compound	symmetry	system	experiment	functional	result
AlB2-type MoB2	-	chromium-on-molybdenum substitution, 1 out of 8	-	r2SCAN	lattice constant a 3.033 Å; lattice constant c 3.270 Å; mean distance from the doped site to its 12 nearest neighbours 2.378 Å; change in volume per atom -0.848 %
Mg4Au3In	R-3m	-	-	r2SCAN	lattice constant a 4.709 Å; lattice constant c 23.16 Å
Sr3MoO6	No. 14	selenium-on-oxygen substitution (site 3 of 3), 1 out of 24	-	HSE06	lattice constant a 5.830 Å; lattice constant b 6.243 Å; lattice constant c 10.23 Å; mean distance from the doped site to its nearest neighbour 2.651 Å; change in volume per atom 4.111 %
BaSc2S3	P-3m1	In substituting for Sc, 1 in 8	-	PBEsol	lattice constant a 3.878 Å; lattice constant c 9.856 Å; mean distance from the doped site to its 6 nearest neighbours 2.779 Å; change in volume per atom 3.744 %
Nb5V	C2/m	-	-	r2SCAN	lattice constant a 10.28 Å; lattice constant b 3.260 Å; lattice constant c 6.506 Å; density 8.261 g/cm³; mean distance to the nearest neighbour 2.784 Å; β of the conventional cell 108.1 °
MgI2	No. 166	-	MgI2 (P-3m1): density = 4.43 g/cm³ (298 K)	HSE06+D3	lattice constant a 4.154 Å; lattice constant c 42.57 Å; density 4.355 g/cm³; mean distance to the nearest neighbour 2.915 Å; mean spacing of the layers 7.095 Å
CoAl4	No. 139	gallium-on-aluminum substitution (12-fold site), 1 out of 36	-	r2SCAN	lattice constant a 2.750 Å; lattice constant c 18.78 Å; mean distance from the doped site to its 12 nearest neighbours 2.856 Å; change in volume per atom 0.115 %
TiV8Mo3	No. 156	tantalum-on-vanadium substitution (site 1 of 4), 1 out of 24	-	r2SCAN	lattice constant a 4.983 Å; lattice constant c 8.039 Å; mean distance from the doped site to its 6 nearest neighbours 2.568 Å; change in volume per atom 1.092 %
Ti3VC2P2	No. 156	tungsten-on-vanadium substitution, 1 out of 4	-	r2SCAN	lattice constant a 3.162 Å; lattice constant c 11.31 Å; mean distance from the doped site to its 3 nearest neighbours 2.146 Å; change in volume per atom 0.706 %
Pd3Se8	No. 148	iron-on-palladium substitution, 1 out of 9	-	r2SCAN	lattice constant a 8.820 Å; lattice constant c 10.36 Å; mean distance from the doped site to its 6 nearest neighbours 2.411 Å; change in volume per atom -2.543 %
ZrNbGa	No. 139	zinc-on-gallium substitution, 1 out of 10	-	r2SCAN	lattice constant a 3.853 Å; lattice constant c 15.25 Å; mean distance from the doped site to its 9 nearest neighbours 2.817 Å; change in volume per atom -0.033 %
Co2Cu5	No. 166	-	-	r2SCAN	lattice constant a 2.505 Å; lattice constant c 43.40 Å